neutral Be atom interacting with a neutral Ar atom in vacuum, lowest electronic state found, relative to the separate atoms | scalar-relativistic PBE0 (remark: not checked against measurements) | E_int at R = 3.5 Å: 0.018 eV